Computed values

CuAlSnTe4 (#82) was studied in AM05, where its lowest optical phonon frequency at Γ (imaginary shown as negative) equals 51.29 cm⁻¹.

FeNi4 (#71) was studied in r2SCAN, where its lowest optical phonon frequency at Γ (imaginary shown as negative) equals 125.9 cm⁻¹.

SrTi2Ir3 (#123) (at the lattice parameters of LaTi2Ir3) was studied in PBEsol, where its lowest optical phonon frequency at Γ (imaginary shown as negative) equals 64.80 cm⁻¹.

TaHfMoP3 (#146) was studied in PET-OMAD-S (machine-learned potential), where its lowest optical phonon frequency at Γ (imaginary shown as negative) equals 139.2 cm⁻¹.

InGaAlAs3 (#25) was studied in PET-OMat-S (machine-learned potential), where its lowest optical phonon frequency at Γ (imaginary shown as negative) equals 44.99 cm⁻¹, its average lattice thermal conductivity at 300 K equals 14.76 W/m-K and its isotopically pure lattice thermal conductivity κ_pure at 300 K, averaged over x, y and z equals 14.83 W/m-K.

Within PET-OMat-S (machine-learned potential), NbAgNi4 (#216) is found to have a lowest optical phonon frequency at Γ (imaginary shown as negative) of 97.29 cm⁻¹.

CaSnO3 (calcium stannate) (#63) (uniaxial [100] strain of -1%) was studied in r2SCAN+D3(BJ)-ATM, where its lowest optical phonon frequency at Γ (imaginary shown as negative) equals 91.48 cm⁻¹, its ε∞ (isotropic average) equals 3.893 and its n∞ (orientational average) equals 1.973.

Ge7C (#38) (+1.6% biaxial strain in (001), no Poisson relaxation) was studied in r2SCAN, where its lowest optical phonon frequency at Γ (imaginary shown as negative) equals 64.71 cm⁻¹.

Mg2PdO4 (Cmmm) was studied in r2SCAN+D3(BJ), where its lowest optical phonon frequency at Γ (imaginary shown as negative) equals 170.9 cm⁻¹, its ε∞ (isotropic average) equals 4.643 and its n∞ (orientational average) equals 2.155.

BBr3 (boron tribromide) (#176) was studied in rVV10, where its lowest optical phonon frequency at Γ (imaginary shown as negative) equals 32.51 cm⁻¹.

Within r2SCAN, Be2Hg2ZnS5 (I-4m2) (-1.2% uniaxial strain along [110]) is found to have a lowest optical phonon frequency at Γ (imaginary shown as negative) of 18.98 cm⁻¹, an ε∞ (isotropic average) of 6.520 and a n∞ (orientational average) of 2.553.

Cs2KRhH6 (Fm-3m) was studied in LDA, where its lowest optical phonon frequency at Γ (imaginary shown as negative) equals 70.89 cm⁻¹.